Computed values

Within DFT-LDA, yttrium-doped wurtzite Ga0.75Sc0.25N (16.7% of cation sites) (stress-free, one quasi-random Ga28Sc12Y8N48 cell, uniform polarization reversal through the layered hexagonal structure) (remark: the same calculation in r2SCAN+rVV10 missed its lab check; real films switch at far lower fields) is found to have an intrinsic coercive field from the path's steepest slope (forward) of 14.7 MV/cm and an intrinsic coercive field from the path's steepest slope (backward) of 15.6 MV/cm.
Within DFT (PBEsol), polar orthorhombic (Pca21) ZrO2 with Ti on 6.25% of the cation sites ((111) film at -2% biaxial strain, one quasi-random Zr30Ti2O64 cell, uniform polarization reversal with oxygen crossing the cation planes, through Pbcm) (remark: the same calculation in r2SCAN+rVV10 missed its lab check; real films switch at far lower fields) is found to have an intrinsic coercive field from the path's steepest slope (forward) of 12.8 MV/cm and an intrinsic coercive field from the path's steepest slope (backward) of 12.4 MV/cm.
orthorhombic Pca2_1 Hf0.5Zr0.5O2 with La and Al on 3.12% and 3.12% of the cation sites and compensating V_O on 1.56% of the O sites (stress-free, one quasi-random Hf15Zr15LaAlO63 cell, uniform polarization reversal with oxygen crossing the cation planes, through Pbcm) was studied in r2SCAN+rVV10 (remark: this method missed its lab check; real films switch at far lower fields), where its intrinsic coercive field from the path's steepest slope (forward) equals 17.3 MV/cm and its intrinsic coercive field from the path's steepest slope (backward) equals 14.6 MV/cm.
polar orthorhombic (Pca21) ZrO2 with Ca on 3.12% of the cation sites and compensating vacancies on 1.56% of the O sites ((111) film at +1% biaxial strain, one quasi-random Zr31CaO63 cell, uniform polarization reversal through the tetragonal structure) was studied in r2SCAN+rVV10 (remark: this method missed its lab check; real films switch at far lower fields), where its intrinsic coercive field from the path's steepest slope (forward) equals 7.4 MV/cm and its intrinsic coercive field from the path's steepest slope (backward) equals 5.0 MV/cm.
Within r2SCAN+rVV10, ZrO2 (polar orthorhombic Pca2₁) doped with Ca on 9.38% of the cation sublattice and charge-balanced by vacancies on 4.69% of O sites (stress-free, one quasi-random Zr29Ca3O61 cell, uniform polarization reversal with oxygen crossing the cation planes, through Pbcm) (remark: this method missed its lab check; the polar phase is strongly distorted; includes an atom's hop to another site; real films switch at far lower fields) is found to have an intrinsic coercive field from the path's steepest slope (forward) of 17.5 MV/cm and an intrinsic coercive field from the path's steepest slope (backward) of 19.4 MV/cm.
polar orthorhombic (Pca21) HfO2 with Ti on 6.25% of the cation sites ((111) film at -1% biaxial strain, one quasi-random Hf30Ti2O64 cell, uniform polarization reversal with the polar and spacer layers swapping roles) was studied in DFT (PBEsol) (remark: the same calculation in r2SCAN+rVV10 missed its lab check; real films switch at far lower fields), where its intrinsic coercive field from the path's steepest slope (forward) equals 11.4 MV/cm and its intrinsic coercive field from the path's steepest slope (backward) equals 11.4 MV/cm.
Within DFT-LDA, HfO2:(La,F) in the polar Pca2₁ phase, 3.12% cation-site La and 1.56% anion-site F (stress-free, one quasi-random Hf31LaO63F cell, uniform polarization reversal with oxygen crossing the cation planes, through Pbcm) (remark: the same calculation in r2SCAN+rVV10 missed its lab check; real films switch at far lower fields) is found to have an intrinsic coercive field from the path's steepest slope (forward) of 17.7 MV/cm and an intrinsic coercive field from the path's steepest slope (backward) of 17.7 MV/cm.
wurtzite GaN with Gd on 8.33% of the cation sites ((0001) film at +2% biaxial strain, one quasi-random Ga44Gd4N48 cell, uniform polarization reversal through the layered hexagonal structure) was studied in r2SCAN meta-GGA (remark: the same calculation in r2SCAN+rVV10 missed its lab check; real films switch at far lower fields), where its intrinsic coercive field from the path's steepest slope (forward) equals 35.1 MV/cm and its intrinsic coercive field from the path's steepest slope (backward) equals 35.1 MV/cm.
Within DFT-LDA, polar orthorhombic (Pca21) HfO2 with Si on 6.25% of the cation sites ((001) film at 0% biaxial strain, one quasi-random Hf30Si2O64 cell, uniform polarization reversal through the tetragonal structure) (remark: the same calculation in r2SCAN+rVV10 missed its lab check; the tetragonal structure is distorted; real films switch at far lower fields) is found to have an intrinsic coercive field from the path's steepest slope (forward) of 13.5 MV/cm and an intrinsic coercive field from the path's steepest slope (backward) of 13.7 MV/cm.
Within r2SCAN meta-GGA, Hf0.5Zr0.5O2:(La,F) in the polar Pca2₁ phase, 6.25% cation-site La and 3.12% anion-site F (stress-free, one quasi-random Hf15Zr15La2O62F2 cell, uniform polarization reversal through the tetragonal structure) (remark: the same calculation in r2SCAN+rVV10 missed its lab check; real films switch at far lower fields) is found to have an intrinsic coercive field from the path's steepest slope (forward) of 11.5 MV/cm and an intrinsic coercive field from the path's steepest slope (backward) of 10.5 MV/cm.
polar orthorhombic (Pca21) ZrO2 with Te on 3.12% of the cation sites (stress-free, one quasi-random Zr31TeO64 cell, uniform polarization reversal with the polar and spacer layers swapping roles) was studied in r2SCAN meta-GGA (remark: the same calculation in r2SCAN+rVV10 missed its lab check; another path to the same state is lower; real films switch at far lower fields), where its intrinsic coercive field from the path's steepest slope (forward) equals 14.1 MV/cm and its intrinsic coercive field from the path's steepest slope (backward) equals 14.1 MV/cm.
Within r2SCAN+rVV10, Hf0.5Zr0.5O2 (polar orthorhombic Pca2₁) doped with Gd on 6.25% of the cation sublattice and charge-balanced by vacancies on 1.56% of O sites ((001) film at -2% biaxial strain, one quasi-random Hf15Zr15Gd2O63 cell, uniform polarization reversal through the tetragonal structure) (remark: this method missed its lab check; real films switch at far lower fields) is found to have an intrinsic coercive field from the path's steepest slope (forward) of 10.8 MV/cm and an intrinsic coercive field from the path's steepest slope (backward) of 6.5 MV/cm.
Within r2SCAN meta-GGA, polar orthorhombic (Pca21) HfO2 with Al on 6.25% of the cation sites and compensating vacancies on 1.56% of the O sites ((111) film at -1% biaxial strain, one quasi-random Hf30Al2O63 cell, uniform polarization reversal with the polar and spacer layers swapping roles) (remark: the same calculation in r2SCAN+rVV10 missed its lab check; another path to the same state is lower; real films switch at far lower fields) is found to have an intrinsic coercive field from the path's steepest slope (forward) of 8.5 MV/cm and an intrinsic coercive field from the path's steepest slope (backward) of 6.4 MV/cm.
polar orthorhombic (Pca21) HfO2 with La on 3.12% of the cation sites, Sc on 3.12% of the cation sites and compensating vacancies on 1.56% of the O sites (stress-free, one quasi-random Hf30LaScO63 cell, uniform polarization reversal with oxygen crossing the cation planes, through Pbcm) was studied in DFT (PBEsol) (remark: the same calculation in r2SCAN+rVV10 missed its lab check; real films switch at far lower fields), where its intrinsic coercive field from the path's steepest slope (forward) equals 17.9 MV/cm and its intrinsic coercive field from the path's steepest slope (backward) equals 18.0 MV/cm.
Within r2SCAN+rVV10, polar orthorhombic (Pca21) ZrO2 with Ga on 3.12% of the cation sites and Nb on 3.12% of the cation sites (stress-free, one quasi-random Zr30GaNbO64 cell, uniform polarization reversal with the polar and spacer layers swapping roles) (remark: this method missed its lab check; another path to the same state is lower; real films switch at far lower fields) is found to have an intrinsic coercive field from the path's steepest slope (forward) of 13.6 MV/cm and an intrinsic coercive field from the path's steepest slope (backward) of 13.4 MV/cm.
the polar Pca2₁ phase of HfO2 with 6.25 cat.% Ca and 6.25 cat.% Mo (stress-free, one quasi-random Hf28Ca2Mo2O64 cell, uniform polarization reversal with oxygen crossing the cation planes, through Pbcm) was studied in r2SCAN+rVV10 (remark: this method missed its lab check; real films switch at far lower fields), where its intrinsic coercive field from the path's steepest slope (forward) equals 17.2 MV/cm and its intrinsic coercive field from the path's steepest slope (backward) equals 16.7 MV/cm.
Within r2SCAN+rVV10, the polar Pca2₁ phase of ZrO2 with 6.25 cat.% Ga and 6.25 cat.% Ta (stress-free, one quasi-random Zr28Ga2Ta2O64 cell, uniform polarization reversal with the polar and spacer layers swapping roles) (remark: this method missed its lab check; another path to the same state is lower; real films switch at far lower fields) is found to have an intrinsic coercive field from the path's steepest slope (forward) of 11.9 MV/cm and an intrinsic coercive field from the path's steepest slope (backward) of 9.9 MV/cm.
Within r2SCAN+rVV10, polar orthorhombic (Pca21) HfO2 ((001) film at +2% biaxial strain, uniform polarization reversal with oxygen crossing the cation planes, through Pbcm) (remark: this method missed its lab check; real films switch at far lower fields) is found to have an intrinsic coercive field from the path's steepest slope (forward) of 16.7 MV/cm and an intrinsic coercive field from the path's steepest slope (backward) of 16.7 MV/cm.
Within r2SCAN meta-GGA, orthorhombic Pca2_1 ZrO2 with Gd and Si on 6.25% and 3.12% of the cation sites and compensating V_O on 1.56% of the O sites (stress-free, one quasi-random Zr29Gd2SiO63 cell, uniform polarization reversal through the tetragonal structure) (remark: the same calculation in r2SCAN+rVV10 missed its lab check; real films switch at far lower fields) is found to have an intrinsic coercive field from the path's steepest slope (forward) of 8.1 MV/cm and an intrinsic coercive field from the path's steepest slope (backward) of 4.7 MV/cm.
polar orthorhombic (Pca21) Hf0.5Zr0.5O2 with Mg on 3.12% of the cation sites and compensating vacancies on 1.56% of the O sites ((111) film at -3% biaxial strain, one quasi-random Zr16Hf15MgO63 cell, uniform polarization reversal with the polar and spacer layers swapping roles) was studied in DFT (PBEsol) (remark: the same calculation in r2SCAN+rVV10 missed its lab check; real films switch at far lower fields), where its intrinsic coercive field from the path's steepest slope (forward) equals 8.7 MV/cm and its intrinsic coercive field from the path's steepest slope (backward) equals 6.0 MV/cm.
Within DFT-LDA, polar orthorhombic (Pca21) ZrO2 with Ge on 6.25% of the cation sites ((001) film at -1% biaxial strain, one quasi-random Zr30Ge2O64 cell, uniform polarization reversal with the polar and spacer layers swapping roles) (remark: the same calculation in r2SCAN+rVV10 missed its lab check; real films switch at far lower fields) is found to have an intrinsic coercive field from the path's steepest slope (forward) of 6.5 MV/cm and an intrinsic coercive field from the path's steepest slope (backward) of 6.6 MV/cm.
Within DFT-LDA, HfO2 (polar orthorhombic Pca2₁) doped with Ba on 3.12% of the cation sublattice and charge-balanced by vacancies on 1.56% of O sites ((001) film at -3% biaxial strain, one quasi-random Hf31BaO63 cell, uniform polarization reversal with oxygen crossing the cation planes, through Pbcm) (remark: the same calculation in r2SCAN+rVV10 missed its lab check; real films switch at far lower fields) is found to have an intrinsic coercive field from the path's steepest slope (forward) of 24.4 MV/cm and an intrinsic coercive field from the path's steepest slope (backward) of 20.2 MV/cm.
Within r2SCAN+rVV10, boron-doped wurtzite GaN (16.7% of cation sites) ((0001) film at 0% biaxial strain, one quasi-random Ga40B8N48 cell, uniform polarization reversal through the layered hexagonal structure) (remark: this method missed its lab check; real films switch at far lower fields) is found to have an intrinsic coercive field from the path's steepest slope (forward) of 37.9 MV/cm and an intrinsic coercive field from the path's steepest slope (backward) of 36.5 MV/cm.
polar orthorhombic (Pca21) Hf0.5Zr0.5O2 with Sn on 12.5% of the cation sites (stress-free, one quasi-random Hf14Zr14Sn4O64 cell, uniform polarization reversal through the tetragonal structure) was studied in r2SCAN+rVV10 (remark: this method missed its lab check; the tetragonal structure is no minimum here, so the path may pass by others; real films switch at far lower fields), where its intrinsic coercive field from the path's steepest slope (forward) equals 12.4 MV/cm and its intrinsic coercive field from the path's steepest slope (backward) equals 11.9 MV/cm.
polar orthorhombic (Pca21) Hf0.5Zr0.5O2 with Sn on 6.25% of the cation sites and uncompensated vacancies on 1.56% of the O sites (stress-free, one quasi-random Hf15Zr15Sn2O63 cell, uniform polarization reversal through the tetragonal structure) was studied in r2SCAN+rVV10 (remark: this method missed its lab check; real films switch at far lower fields), where its intrinsic coercive field from the path's steepest slope (forward) equals 11.1 MV/cm and its intrinsic coercive field from the path's steepest slope (backward) equals 8.3 MV/cm.
wurtzite GaN with Sc on 8.33% of the cation sites ((0001) film at 0% biaxial strain, one quasi-random Ga44Sc4N48 cell, uniform polarization reversal through the layered hexagonal structure) was studied in r2SCAN+rVV10 (remark: this method missed its lab check; real films switch at far lower fields), where its intrinsic coercive field from the path's steepest slope (forward) equals 41.2 MV/cm and its intrinsic coercive field from the path's steepest slope (backward) equals 41.2 MV/cm.
HfO2 (polar orthorhombic Pca2₁) doped with Mg on 3.12% of the cation sublattice and charge-balanced by vacancies on 1.56% of O sites ((111) film at -1% biaxial strain, one quasi-random Hf31MgO63 cell, uniform polarization reversal with the polar and spacer layers swapping roles) was studied in DFT (PBEsol) (remark: the same calculation in r2SCAN+rVV10 missed its lab check; another path to the same state is lower; real films switch at far lower fields), where its intrinsic coercive field from the path's steepest slope (forward) equals 13.9 MV/cm and its intrinsic coercive field from the path's steepest slope (backward) equals 10.1 MV/cm.
Within DFT (PBEsol), cadmium-doped wurtzite ZnO (8.33% of cation sites) (stress-free, one quasi-random Zn44Cd4O48 cell, uniform polarization reversal through the layered hexagonal structure) (remark: the same calculation in r2SCAN+rVV10 missed its lab check; real films switch at far lower fields) is found to have an intrinsic coercive field from the path's steepest slope (forward) of 19.1 MV/cm and an intrinsic coercive field from the path's steepest slope (backward) of 18.5 MV/cm.
Within r2SCAN meta-GGA, wurtzite AlN with B on 16.7% of the cation sites, with the dopants filling whole columns along c (stress-free, Al40B8N48 cell, uniform polarization reversal through the layered hexagonal structure) (remark: the same calculation in r2SCAN+rVV10 missed its lab check; real films switch at far lower fields) is found to have an intrinsic coercive field from the path's steepest slope (forward) of 38.9 MV/cm and an intrinsic coercive field from the path's steepest slope (backward) of 38.9 MV/cm.
Within r2SCAN meta-GGA, the polar Pca2₁ phase of Hf0.5Zr0.5O2 with 12.5 cat.% Ga and 12.5 cat.% Ta (stress-free, one quasi-random Hf12Zr12Ga4Ta4O64 cell, uniform polarization reversal with the polar and spacer layers swapping roles) (remark: the same calculation in r2SCAN+rVV10 missed its lab check; another path to the same state is lower; real films switch at far lower fields) is found to have an intrinsic coercive field from the path's steepest slope (forward) of 7.7 MV/cm and an intrinsic coercive field from the path's steepest slope (backward) of 2.9 MV/cm.
Within r2SCAN meta-GGA, polar orthorhombic (Pca21) HfO2 with Sr on 3.12% of the cation sites and compensating vacancies on 1.56% of the O sites ((111) film at -3% biaxial strain, one quasi-random Hf31SrO63 cell, uniform polarization reversal with oxygen crossing the cation planes, through Pbcm) (remark: the same calculation in r2SCAN+rVV10 missed its lab check; real films switch at far lower fields) is found to have an intrinsic coercive field from the path's steepest slope (forward) of 17.7 MV/cm and an intrinsic coercive field from the path's steepest slope (backward) of 21.6 MV/cm.
Within r2SCAN meta-GGA, O-deficient orthorhombic Pca2_1 Hf0.5Zr0.5O2 with uncompensated vacancies on 1.56% of the O sites (stress-free, one quasi-random Hf16Zr16O63 cell, uniform polarization reversal with the polar and spacer layers swapping roles) (remark: the same calculation in r2SCAN+rVV10 missed its lab check; real films switch at far lower fields) is found to have an intrinsic coercive field from the path's steepest slope (forward) of 13.9 MV/cm and an intrinsic coercive field from the path's steepest slope (backward) of 12.2 MV/cm.